Calculated properties

amorphous In-Ga-Zn oxide (In:Ga:Zn = 5:1:3), O atom (bonded to 2 In and 2 Zn; 3.47 Å from the defect) at an O vacancy holding one H (charge -1; as H on metal; the missing O was bonded to 2 In, 1 Ga and 1 Zn; nearest metals Ga at 2.0 Å, In at 2.2 Å, In at 2.2 Å, Zn at 2.3 Å and In at 3.4 Å) / HSE06 on r2SCAN geometries (remark: such values missed their lab check; a learned potential made the glass; it may ionize in a larger cell; metals trap two of the electrons, and in HSE06 such forms are almost never as stable as charge +1) / oxygen-17 quadrupolar coupling C_Q 2.62 MHz
amorphous 2:1:2 indium-gallium-zinc oxide, O atom (bonded to 3 In and 1 Ga; 2.69 Å from the defect) at an O vacancy (charge +2; the missing O was bonded to 2 In, 1 Ga and 1 Zn; nearest metals Ga at 2.1 Å, Zn at 2.4 Å, In at 2.4 Å, In at 2.6 Å and Ga at 3.2 Å) / r²SCAN (remark: such values missed their lab check; a learned potential made the glass) / oxygen-17 quadrupolar coupling C_Q 1.80 MHz / asymmetry ηQ of the quadrupole coupling tensor 0.89
amorphous In-Ga-Zn oxide (In:Ga:Zn = 2:3:1), O atom (bonded to 1 In and 2 Ga; 2.48 Å from the defect) at an O vacancy (charge 0; the missing O was bonded to 2 In and 1 Ga; nearest metals In at 2.2 Å, In at 2.3 Å, Ga at 2.9 Å, In at 3.0 Å and Zn at 3.4 Å) / r²SCAN (remark: such values missed their lab check; a learned potential made the glass; it may ionize in a larger cell) / oxygen-17 quadrupolar coupling C_Q 6.03 MHz / asymmetry ηQ of the quadrupole coupling tensor 0.29
InGaZnO4 in a low-density amorphous state at 5.53 g/cm³, O atom (bonded to 1 In, 1 Ga and 2 Zn at 1.90 to 2.32 Å), defect-free, melt-quenched sample 1 / r2SCAN with semicore states (remark: such values missed their lab check; a learned potential made the glass; the sign means little, as η is near 1) / oxygen-17 quadrupolar coupling C_Q -1.02 MHz
a-InZnO (In:Zn = 2:1), O atom (bonded to 4 In at 2.15 to 2.22 Å), defect-free, melt-quenched sample 2 / HSE06 on r2SCAN geometries (remark: such values missed their lab check; a learned potential made the glass; the sign means little, as η is near 1) / oxygen-17 quadrupolar coupling C_Q -1.99 MHz
amorphous Ga2O3, O atom (bonded to 3 Ga; to 4 Ga without the defect; 3.83 Å from the defect) at an O vacancy holding one H (charge +1; as H on metal; the missing O was bonded to 3 Ga; nearest metals Ga at 1.7 Å, Ga at 1.9 Å, Ga at 2.1 Å, Ga at 3.3 Å and Ga at 3.4 Å) / LAK on r2SCAN geometries (remark: such values missed their lab check; a learned potential made the glass) / oxygen-17 quadrupolar coupling C_Q 3.15 MHz
amorphous In2O3, O atom (bonded to 4 In; 3.25 Å from the defect) at an O vacancy holding one H (charge +1; as H on metal; the missing O was bonded to 3 In; nearest metals In at 2.3 Å, In at 2.7 Å, In at 2.8 Å, In at 2.8 Å and In at 3.6 Å) / r²SCAN (remark: such values missed their lab check; a learned potential made the glass) / oxygen-17 quadrupolar coupling C_Q 4.32 MHz / asymmetry ηQ of the quadrupole coupling tensor 0.29
a-InGaO (In:Ga = 3:1), O atom (neighbours In at 2.13 Å (which has 6 O), In at 2.17 Å (6 O), In at 2.26 Å (6 O), In at 2.39 Å (5 O); 3.6 Å from the defect) at interstitial H (charge -1; as H on metal; nearest metals In at 1.9 Å, In at 2.0 Å, Ga at 3.0 Å, In at 3.1 Å and In at 3.4 Å) / LAK on r2SCAN geometries (remark: such values missed their lab check; a learned potential made the glass; usually not the lowest form at this charge; includes a lasting rearrangement of the glass; the sign means little, as η is near 1) / oxygen-17 quadrupolar coupling C_Q -2.14 MHz / asymmetry ηQ of the quadrupole coupling tensor 0.92